{"compound": "amorphous SiO2", "system": "gold on the silicon site (Au_{Si}), site-mean value, Fermi energy at the valence band edge, chemical potentials set by face-centered cubic gold and by elemental silicon", "method": "DFT (r2SCAN)", "remark": "the same calculation in HSE06 failed its lab check; a learned potential made the glass", "defect formation energy E_f in the 0 charge state [eV]": 11.74, "defect formation energy E_f in the -1 charge state [eV]": 13.42, "defect formation energy E_f in the -2 charge state [eV]": 18.20}
{"compound": "amorphous aluminum silicon magnesium oxide (Al0.64Si0.29Mg0.07O1.61)", "method": "r²SCAN+rVV10", "remark": "a learned potential made the glass", "harmonic lattice specific heat C_V at 500 K [J/(g K)]": 1.00, "harmonic lattice specific heat C_V at 600 K [J/(g K)]": 1.06}
{"compound": "amorphous Zr-Ta-O (cation ratio Zr:Ta = 78:22)", "method": "r²SCAN+rVV10", "remark": "a learned potential made the glass", "glass-limit thermal conductivity at 300 K from Cahill's formula [W/(m K)]": 0.98, "Cahill–Pohl κ_min in the high-temperature limit [W/(m K)]": 1.1, "longitudinal wave velocity [km/s]": 5.28, "shear wave velocity [km/s]": 2.72}
{"compound": "amorphous Nb-Te-O (cation ratio Nb:Te = 18:82)", "method": "r²SCAN+rVV10", "remark": "a learned potential made the glass", "mass density (ρ) [g cm⁻³]": 5.423, "Young's modulus E [GPa]": 52.318, "avg. CN of cations": 4.394, "average bond distance [Å]": 1.973, "formation energy [eV atom⁻¹]": -1.454}